First-principles data

Crystal, System, Method, Result
reactant complex of the gas-phase reaction MoH2Cp2 + HOSiH2OSiH2OH → MoH(OSiH2OSiH2OH)Cp2 + H2, singlet; second reactant: a molecular model of a pair of neighbouring silanols; surface modeled: silica, ωB97X-D3(BJ), ΔS with respect to the free reactants at 298 K and 1 bar -184.5 J/(mol K); sum of Hirshfeld atomic charges Σq over the fragment from reactant 1 0.20 e
the reactant complex of the gas-phase oxidative addition Rh(C2H4)(acac) + Si2H6 → Rh(C2H4)(SiH3)2(acac), singlet; acac: acetylacetonate, ωB97X-D3(BJ), ΔS with respect to the free reactants at 298 K and 1 bar -171.3 J/(mol K); Rh–H distance for the extra bond between the two reactants 1.59 angstrom; Rh-H MBO (additional reactant–reactant bond) 0.57; sum of Hirshfeld atomic charges Σq over the fragment from reactant 1 0.12 e
"reactant complex (RC) for IrF6 + (CH3)3CNH2 → Ir((CH3)3CNH)F5 + HF (protolysis, gas phase)", quartet, ωB97X-D3(BJ), ΔS with respect to the free reactants at 298 K and 1 bar -127.9 J/(mol K); sum of Hirshfeld atomic charges Σq over the fragment from reactant 1 -0.65 e; integrated spin density on the atoms of reactant 1 2.05
reactant complex of the gas-phase ligand exchange Ru(C2H5)Cp(CO)2 + Al(CH3)3 → Ru(CH3)Cp(CO)2 + Al(C2H5)(CH3)2, singlet, ωB97X-D3(BJ), ΔS with respect to the free reactants at 298 K and 1 bar -179.1 J/(mol K); sum of Hirshfeld atomic charges Σq over the fragment from reactant 1 0.14 e